Calculated properties

crystal, case, method, remark, result
a-InGaZnO4 obtained at a quenching rate of 3 K ps⁻¹, "O atom (bonded to 3 In and 1 Zn; 2.91 Å from the defect) at interstitial H (charge -1; as H on metal; nearest metals In at 1.9 Å, Zn at 1.9 Å, Zn at 2.5 Å, In at 3.2 Å and In at 3.3 Å)", r²SCAN, "not checked against measurements; a learned potential made the glass; usually not the lowest form at this charge; includes a lasting rearrangement of the glass; without the cell's charged background, about 0.2 eV higher per unit of positive charge; with the core hole its sign may differ", initial-state O 1s binding-energy shift (relative to its element's mean in the defect-free film) 0.00 eV; initial-state O 1s binding-energy shift (relative to the same atom without the defect) -0.06 eV
α-cristobalite SiO2(101) with 4.9 single silanols per nm², "O atom (in C5H13O2Si; bonded to C and Si; accepting an H bond from O; one of 2 alike) of the adsorbed product of the step O-H* + Si(nPr)(OMe)3 → O-Si(nPr)(OMe)2* + MeOH, coverage 0.61 per nm²", PBEsol ΔSCF on r2SCAN+rVV10 geometries, "its lab check passed, but had no case like this; the product may have lower forms", "core-level O 1s binding energy (from the vacuum level of the adsorbate-free surface, calibrated to one measured line) 538.40 eV; core-level O 1s binding-energy shift (relative to the substrate's own line) 0.46 eV"